Simulation summary

DFT-r2SCAN run on Y3ThFe6Rh2Ge8 in Cm finished: largest atomic moment = 2.75 μB, magnetisation = 0.00 T, size of the spin polarisation at Fermi level = 0.00 %, lead of parallel spins over the best other order = -9 meV per magnetic atom